First-principles data

When the band of the rock of CH3 bonded to C (mixed with the N-C stretch of CH2 bonded to C and N; C-C stretch of CH3 bonded to C; the lower in wavenumber of 2 such; one mode per cell) at the reacting site before the step O-H* + (O)2Hf(NEtMe)2* → (O)3Hf(NEtMe)* + HNEtMe (earlier: Hf(NEtMe)4 binds at O-H and loses NEtMe as HNEtMe, then the grafted group loses NEtMe as HNEtMe to another O-H) on amorphous SiO2 surface model (OH coverage = 4.1 nm⁻²) (slab model with a cell area of 1.5 nm²) is calculated with DFT-PBEsol (remark: such values missed their lab check in r2SCAN+rVV10; one small patch, and a learned potential made the glass), the harmonic frequency is 863 cm⁻¹. We ran r²SCAN+rVV10 on the band of the symmetric Ga-C stretch of CH3 bonded to Ga (one mode per cell) at the reacting site after the step Ga(CH3)3(g) → Ga(CH3)2* + CH3* (at two bonded surface atoms (bare Si and bare Si)) on otherwise H-terminated Si(110) (slab model with a cell area of 1.3 nm²) (remark: the product may have lower forms) and found that its harmonic frequency is 537 cm⁻¹ and its harmonic band position after H → D exchange is 488 cm⁻¹.